Calculated properties

AlGaY6Zn4 [C2/m, #12]; PET-OMAD-S (machine-learned potential); volume 22.0 Å³ per atom
In2AlP2Sb [P3m1]; GGA-PBEsol; volume 26.5 Å³ per atom
BaCdMgPd [R3m, #160]; GGA-PBEsol; density of states within about 0.2 eV of the Fermi level 0.608 states/eV per atom; mean Fermi velocity 5.036 10⁵ m/s; shear modulus (Hill average) 15.96 GPa; Young's modulus (Hill average) 41.95 GPa; elastic constant C11 73.79 GPa; elastic constant C12 36.26 GPa
Ni2Pt7 [P-31m, #162], at a pressure of 5 GPa; r²SCAN; change in volume -1.923 %
KNaZn2P2 [P-3m1]; MS2 (remark: doubtful: it includes the strain energy of another functional's geometry); formation energy -0.42 eV per atom
HgMgS2 [R-3m, #166], at a pressure of 2 GPa; HSE; calculated band gap 2.42 eV
CoCuGe4Mn2Y2 [C222, #21]; optB88-vdW (remark: doubtful); spin polarisation near the Fermi level 9.77 %
SbScSe3 [P2_1/m, #11]; SCAN+rVV10; calculated band gap 0.69 eV